Calculated properties

We ran DD-RSH-CAM on Co on Zn's site in MgZnSe2 (P-4m2) (an ordered alloy) and found that its shortest Co–Se separation, defect charge 0 is 2.50 Å and its Co displacement from the ideal lattice site, charge state 0 is 0.00 Å.

When N on O's site next to Y on Hf's site in monoclinic HfO2 (P21/c) (charge -1, spin 1/2, on the O site with 4 Hf at a mean 2.20 Å, about C1 symmetry, nucleus: Hf with 6 O at 2.04 to 2.30 Å and 1 N at 2.15 Å, 2.15 Å from the atom with the most spin) is calculated with r2SCAN on HSE06 geometries (remark: this charge is never the stable one; the isotropic part lacks core polarization), the isotropic component of the ¹⁷⁷Hf hyperfine tensor is -19.6 MHz and the ¹⁷⁷Hf dipolar HFC A_dip (A∥ = A_iso + 2A_dip) is 0.83 MHz.

We ran TASK on r2SCAN geometries on O-substituted InSb (F-43m, 3.12% O occupancy on the Sb site, 4.5×10²⁰ cm⁻³) (periodic array of neutral dopants, at the undoped r2SCAN+rVV10 lattice, no spin-orbit coupling) (remark: not checked against measurements) and found that its theoretical undoped host band gap is 0.421 eV.

When MoO2Cl2 on fluorinated hexagonal-phase La2O3(0001) with F at a surface density of 15.0 nm⁻² (coverage 0.83 per nm², intact) is calculated with r2SCAN+rVV10 (remark: one of several forms of this termination; the surface is metastable, as it has a lower form), the surface preparation energy (distortion to the adsorption geometry) is 0.16 eV, the distortion energy of the adsorbate, E_dist,ads is 0.27 eV, the interaction term of the adsorption energy, with adsorbate and surface in their deformed geometries is -1.53 eV, the non-local dispersion part of the adsorption energy is -0.40 eV, the ΔZPE_ads is 0.03 eV and the maximum harmonic frequency of the adsorbate is 1035 1/cm.

We ran r2SCAN on the N-La pair (N(O)–La(Zr)) in monoclinic zirconia (charge 0, on the O site with 4 Zr at 2.15 to 2.27 Å) and found that its O Bader charge (one atom, 3.0 Å from the defect center) is -1.35 e, its O Bader charge (one atom, 3.1 Å from the defect center) is -1.30 e, its O Bader charge (one atom, 3.2 Å from the defect center) is -1.29 e, its O Bader charge averaged over 2 atoms located 3.3 Å from the center of the defect is -1.33 e, its O Bader charge (one atom, 3.5 Å from the defect center) is -1.35 e and its O Bader charge (one atom, 3.6 Å from the defect center) is -1.29 e.

When the reaction Ta-O + CH3OH → Ta-OCH3 + H-O of one molecule with one Ta-O bond in amorphous Ta2O5 (at one 1.9 Å bond picked for a low transition state, with the attacked Ta bonded to 6 O, and the leaving O to 2 Ta at an angle of 130° to the bond) is calculated with r2SCAN+rVV10 (remark: this method missed its lab check on reaction energies; a learned potential made the glass; other bonds change too; the search is unsure in glasses with a metal; the attacked bond doesn't fully break), the energy of the product minus that of the free molecule plus the empty glass is -0.65 eV.

We ran r2SCAN on a Si DB (N_3 back-bonds) with added S near the SiO2/Si3N4 interface (6.8 Å into the amorphous Si3N4 from interface 1) (remark: one site in one model; the site was built around H, so may be tight; a lower structure may be missing; the passivant also bonds to other atoms; not checked against measurements) and found that its passivation energy referenced to crystalline orthorhombic S8, negative when exothermic, with EF at mid-gap of amorphous Si3N4 is 0.22 eV and its passivation reaction energy (negative if exothermic) from H2S, releasing H2, Fermi level at mid-gap of amorphous Si3N4 is 0.50 eV.

We ran ωB97X-D3(BJ) on the gas-phase formation of Ta(NH2)2Cl3 and HCl from Ta(NH2)Cl4 and NH3 by protonolysis and found that its bond length r(Ta–Cl) (reactant 1, reacting bond) is 2.32 Å, its Mayer bond order of the first reactant's reacting tantalum–chlorine bond is 1.09, its Hirshfeld charge of Ta in the first reactant is 0.64 e, its reacting H-N bond distance in reactant 2 is 1.01 Å and its Mayer bond order (MBO) of the reactive H–N bond in the second reactant is 1.00.

When amorphous indium-zinc oxide (1:1 In:Zn) (defect-free) is calculated with HSE06 on r2SCAN geometries (remark: such values missed their lab check; a learned potential made the glass), the average magnitude of the ¹⁷O quadrupole coupling constant C_Q (mean of 7 melt-quenched structures) is 2.80 MHz, the mean absolute ¹⁷O quadrupolar coupling constant C_Q (minimum of 7 quenched samples) is 2.63 MHz, the site-averaged absolute NQCC (C_Q) of O-17, maximum among 7 quenched structures is 3.04 MHz, the 1σ dispersion of the mean absolute C_Q(¹⁷O) over 7 quenched samples is 0.14 MHz, the mean magnitude of the ⁶⁷Zn nuclear quadrupole coupling constant C_Q, averaged over 7 quenched samples is 21.7 MHz and the lowest average absolute ⁶⁷Zn quadrupole coupling constant C_Q of 7 quenched models is 19.4 MHz.

When the gas-phase protolysis Al(CH3CH(CH3)O)(CH3)F + HF → Al(CH3CH(CH3)O)F2 + CH4 is calculated with ωB97X-D3(BJ), the S(TS) − S(separated reactants) at 298 K and 1 bar on the singlet spin surface is -146.2 J/(mol K) and the change in zero-point energy on going from the free reactants to the singlet transition state is 1.9 kJ/mol.

We ran r2SCAN on an O atom (bonded to 1 In, 1 Ga and 1 Zn; 3.22 Å from the defect) at an O vacancy (charge 0; the missing O was bonded to 1 Ga and 2 Zn; nearest metals Zn at 1.3 Å, Ga at 1.6 Å, Ga at 2.8 Å, Zn at 2.9 Å and Zn at 3.4 Å) in amorphous In-Ga-Zn oxide (In:Ga:Zn = 1:3:6) (remark: such values missed their lab check; a learned potential made the glass) and found that its ¹⁷O quadrupole coupling constant (C_Q) is 4.57 MHz and its quadrupolar asymmetry parameter ηQ is 0.82.

When the reaction MgCl2(N2H4)* + 2 H* (on O) → Mg vacancy holding 2 H + MgCl2(N2H4)(g) at a top Mg atom (originally bonded to 5 O) on clean MgO(100) (1.41 nm² cell) is calculated with RPBE//r2SCAN+rVV10 (remark: not checked against measurements; a state may be metastable), the energy required for desorption of the etch product is 1.51 eV.

We ran ωB97M-V with measured sublimation enthalpies on the reaction 1/2 [CoCl2]2(g) + 1/3 B2H6(g) → Co(s) + 2/3 BCl3(g) + H2(g) (remark: this method missed its lab check) and found that its 298 K reaction enthalpy is -1.23 eV.

When subsurface interstitial O under the Ru/Si-terminated CsCl-type RuSi(110) surface (the most weakly bound atom of an adsorbed layer of 9.6 O atoms/nm² (7 per cell), with the others left on the surface, most stable site 2.15 to 4.3 Å deep) is calculated with RPBE on rescaled rev-vdW-DF2 geometries (remark: the same calculation in rev-vdW-DF2 missed its lab check on pure metals; the layer reconstructs the surface, and other reconstructions may be lower; a whole plane shifted sideways, so it may depend on the slab's size; reference state: metastable, as a structure with another adatom moved lies lower), the ΔE relative to on-surface O is 2.91 eV.

When migration of the Al interstitial in orthorhombic dinickel silicide (Pnma, orthorhombic) (axes b < a < c) is calculated with PBEsol on r2SCAN geometries (remark: not checked against measurements), the diffusion barrier along [010] is 1.31 eV, the migration energy in the (100) plane is 1.55 eV, the barrier to long-range 3D migration is 1.68 eV and the formation energy of the highest transition state for Al migration, referenced to bulk Al is 4.37 eV.

We ran r2SCAN+rVV10 on the etch step (*Ge)2(*GeH)GeH + NF2(g) → (*Ge)2(*GeH)Ge• + NHF2(g) (NF2• taking H) on Ge(100)-(2×1):H with one H per dimer atom (1.28 nm² cell) and found that its ZPE correction to the activation energy from the adsorbed state is -0.05 eV, its zero-point energy correction to the TS energy with respect to the isolated reactants is -0.03 eV, its zero-point vibrational energy (ZPVE) correction to the pre-reaction adsorption energy is 0.01 eV and its ZPVE term in ΔEr (sep. reactants → sep. products) is 0.16 eV.

When the cleavage of the Ge–Si bond by aqueous OH⁻ in the GeH2(SiH3)-SiH3 cluster model of SiGe (4 further explicit waters, etchant at 1 mol/L, an alternative to the lowest path found, associative path) is calculated with PBE0-D3(BJ)/SMD//B3LYP-D4 (remark: this method missed its lab check; ωB97M-V's barriers for Ge and SiGe are far above those from measured etch rates), the ΔG‡ at 25 °C (maximum rise in G from the reactants or any prior minimum) is 119.9 kJ/mol.

We ran TASK on r2SCAN geometries on GaN (P63mc) with Hf on 2.78% of the Ga sites (1.2×10²¹ cm⁻³) (periodic array of neutral dopants, at the undoped r2SCAN lattice, no spin-orbit coupling) (remark: the same calculation in HSE06 missed its lab check) and found that its cc component of the optical mass tensor for undoped host bands rigidly filled to the same electron density is 0.409 m₀ and its optical effective mass normal to c of the undoped host at the same electron density in the rigid-band approximation is 0.465 m₀.

We ran PBEsol ΔSCF on r2SCAN+rVV10 geometries on an O atom (in C4H10AlO3; bonded to O and C; accepting an H bond from O) of the adsorbed product of the step O-AlEt2* + O3 → O-AlEt(CH2CH2-OOOH)* (earlier: AlEt3 monomer binds at O-H and loses Et as C2H6) on hydroxylated α-Al2O3(0001) slab carrying 15.3 bridging OH groups per square nanometer of surface (coverage 0.73 per nm²) (remark: its lab check passed, but had no case like this; the product may have lower forms; less sure, as electrons probably drifted into a level that the hole pulls down) and found that its O 1s BE (vs. E_vac of the adsorbate-free surface, one-point calibration to experiment) is 538.02 eV and its oxygen 1s core-electron binding energy shift (ΔCEBE) from the same level in the substrate is 3.68 eV.

We ran HSE06 on the vacancy-S pair (v(Ga)–S(O)) in monoclinic gallium oxide (on the Ga site with 4 O neighbours at a mean 1.84 Å and the O site with 4 Ga neighbours at a mean 2.01 Å, net spin 1 μB at charge +2 and 0 μB at charge +1, in a metastable form at charge +2 and +1) (remark: it has rearranged away from the named sites; one charge is never the lowest (negative U); the same atoms are lower as another defect; the host also self-traps holes; such energies were too low in their lab check) and found that its classical (Franck-Condon) emission energy for radiative hole capture at charge +1 is 0.47 eV and its vertical optical ionization energy, hole to the valence band, initial charge state +2 is 3.00 eV.

We ran CCSD(T)//ωB97X-D3(BJ) on the gas-phase insertion B(CH3)3 + SiHCl → CH3B(CH3)SiHClCH3 and found that its ΔHr(T = 298 K) is -168.7 kJ/mol.

When the reaction SiH3CH3* → CH3* + SiH3* on Si-terminated CoSi2(111) precovered with 4.0 (Cp) per nm² (1.49 nm² cell) is calculated with r2SCAN+rVV10//rev-vdW-DF2 (remark: the same calculation in rev-vdW-DF2 missed its lab check on clean surfaces' barriers; the layer has a lower arrangement that the search missed; the barrier may be too high, as the path starts above the reactants' lowest state; a structure isn't fully relaxed; the barrier may be too low, as DFT didn't follow the whole path), the reaction barrier measured from the adsorbed reactant is 2.69 eV and the ETS relative to the gas-phase reactant is 2.34 eV.

We ran HSE06 on the Si-Mo pair (Si(In)–Mo(In)) in bixbyite indium oxide (Ia-3, cubic) (charge +2, spin 1, on the In site with 6 O at a mean 2.19 Å and the In site with 6 O at a mean 2.19 Å, about C1 symmetry, nucleus: Mo with 6 O at 1.92 to 2.27 Å, part of the defect and with the most spin) (remark: not checked against measurements) and found that its ⁹⁵Mo quadrupolar coupling constant CQ is 7.28 MHz and its electric field gradient asymmetry parameter is 0.40.

When the removal of one surface atom as TaF5(g) on initially clean (100) surface of cubic TaN after 2.6 N per nm² were each replaced by 3 F (0.77 nm² cell) is calculated with rev-vdW-DF2//r2SCAN+rVV10 (remark: not checked against measurements; an upper bound; r2SCAN+rVV10's magnetism here may be an artefact; the starting surface has a lower form), the energy of removal at the most favourable site found, using surface ligands where any are needed is 3.29 eV.